Computed values

Q: What does ωB97X-D3(BJ) give for gaseous tBuNHNH2 (name: tert-butylhydrazine)?
A: The E_ZPE is 4.541 eV.

Q: What does ωB97X-D3(BJ) give for gaseous FeI(CO) (name: carbonyliodoiron)?
A: The E_ZPE is 0.224 eV, the lowest normal-mode frequency (harmonic) is 26 cm⁻¹ and the highest harmonic vibrational frequency is 2141 cm⁻¹.

Q: What does ωB97X-D3(BJ) give for gaseous AsOF⁺ (doublet, cation of: fluorooxoarsenic)?
A: The E_ZPE is 0.116 eV.

Q: What does ωB97X-D3(BJ) give for gaseous SiMe2F(NHSiMe3)⁺ (doublet, cation of: fluorodimethyl(trimethylsilylamino)silane)?
A: The E_ZPE is 5.570 eV.

Task: estimate the ωB97X-D3(BJ) result for gaseous InCl2(PH3) (name: dichloro(phosphine)indium).
Answer: E_ZPE 0.782 eV, lowest normal-mode frequency (harmonic) 40 cm⁻¹ and highest harmonic vibrational frequency 2537 cm⁻¹

Q: What does ωB97X-D3(BJ) give for gaseous n-C4F9⁻ (singlet, anion of: nonafluorobutyl radical)?
A: The E_ZPE is 1.297 eV.

Task: estimate the ωB97X-D3(BJ) result for gaseous MoCl3(NMe2) (name: trichloro(dimethylamido)molybdenum).
Answer: E_ZPE 2.348 eV

Q: What does ωB97X-D3(BJ) give for gaseous Zn(dmae) (name: (2-dimethylaminoethoxo)zinc)?
A: The E_ZPE is 3.953 eV.

Q: What does ωB97X-D3(BJ) give for gaseous InCl(OiPr) (name: chloro(isopropoxo)indium)?
A: The E_ZPE is 2.687 eV.

Task: estimate the ωB97X-D3(BJ) result for gaseous TiMeCl (name: chloro(methyl)titanium).
Answer: E_ZPE 0.940 eV, lowest normal-mode frequency (harmonic) 88 cm⁻¹ and highest harmonic vibrational frequency 3126 cm⁻¹

Task: estimate the ωB97X-D3(BJ) result for gaseous Mo(CO)(CNMe) (name: carbonyl(methyl isocyanide)molybdenum) (remark: a ground state's spin is unsure).
Answer: E_ZPE 1.503 eV

Q: What does ωB97X-D3(BJ) give for gaseous BHI⁺ (singlet, cation of: hydridoiodoboron)?
A: The E_ZPE is 0.313 eV.

Q: What does ωB97X-D3(BJ) give for gaseous SrS (name: strontium monosulfide)?
A: The E_ZPE is 0.027 eV and the harmonic frequency ωe is 439 cm⁻¹.

Q: What does ωB97X-D3(BJ) give for gaseous furan?
A: The E_ZPE is 1.926 eV.

Q: What does ωB97X-D3(BJ) give for gaseous Al(MeCp) (name: (methylcyclopentadienyl)aluminium)?
A: The E_ZPE is 3.062 eV.

Q: What does ωB97X-D3(BJ) give for gaseous Ti(SH)2 (name: bis(sulfanyl)titanium)?
A: The E_ZPE is 0.452 eV, the lowest normal-mode frequency (harmonic) is 72 cm⁻¹ and the highest harmonic vibrational frequency is 2661 cm⁻¹.